Simulation summary

| Formula | Space group | Case | Functional | Remark | Result |
|---|---|---|---|---|---|
| K2NaCoN6O12 | Fm-3 | neutral N vacancy, 44-atom cell | PBEsol+U | - | calculated largest Eg near the Fermi energy 0.994 eV; calculated E_gap (HOMO-LUMO) 0.994 eV |
| ordered K3OCl0.5Br0.5 | #65 | - | vdW-DF-cx | - | calculated largest Eg near the Fermi energy 1.177 eV; calculated E_gap (HOMO-LUMO) 1.177 eV |
| NaLaOsH6 | #216 | - | HSE06 | - | calculated largest Eg near the Fermi energy 3.731 eV; calculated E_gap (HOMO-LUMO) 3.731 eV |
| SrCuF4 | #140 | Li substituting for Cu, 1 out of 4 | DD-RSH-CAM | doubtful | calculated largest Eg near the Fermi energy 4.512 eV |
| ZrBrCl | - | Se substituting for Cl in a sheet, doped with 8.33% selenium | HISS | doubtful: the step to a band edge, which was taken from another method's bands, may not hold here | calculated largest Eg near the Fermi energy 1.085 eV; calculated E_gap (HOMO-LUMO) 1.085 eV |
| LiLa2FeO6 | R-3 | Lu substituting for La, 25% Lu | DD-RSH-CAM | not the ground state | calculated largest Eg near the Fermi energy 1.855 eV; calculated E_gap (HOMO-LUMO) 1.855 eV; total spin moment ms of the cell 6 μ_B; maximum spin magnetic moment on a single atom 3.480 μ_B |
| SnGe2Si9 | Cm | Bi substituting for Sn, 1 in 4 | HSE06 | doubtful: the k-mesh, or the interpolation on it, may be too coarse | calculated largest Eg near the Fermi energy 0.812 eV |
| KPtO6I | #149 | F substituting for O, 1 out of 18 | HSE06 | - | calculated largest Eg near the Fermi energy 1.672 eV; calculated E_gap (HOMO-LUMO) 1.672 eV; total spin moment ms of the cell 1 μ_B; maximum spin magnetic moment on a single atom 0.224 μ_B |
| KFeO2 | #122 | Co substituting for Fe, 1 out of 8 | GW (G0W0 from HSE06) | - | calculated largest Eg near the Fermi energy 4.225 eV; calculated E_gap (HOMO-LUMO) 4.225 eV |
| Zn2SnSi2O8 | C2/m | neutral Sn-on-Zn antisite, 26-atom cell | HISS | doubtful | calculated largest Eg near the Fermi energy 2.349 eV |
| ordered In0.4Al0.6N | #119 | - | LDA | - | calculated largest Eg near the Fermi energy 1.552 eV; calculated E_gap (HOMO-LUMO) 1.552 eV |
| ordered Mg0.2Cd0.4Zn0.4O | #8 | Fe substituting for Zn (site 2 of 2), 1 out of 6 | HSE06 | doubtful: the moment doesn't fit the electron count, so bands are partly filled on this k-mesh | calculated largest Eg near the Fermi energy 1.680 eV; calculated E_gap (HOMO-LUMO) 0.000 eV; total spin moment ms of the cell 4.5 μ_B; maximum spin magnetic moment on a single atom 3.943 μ_B |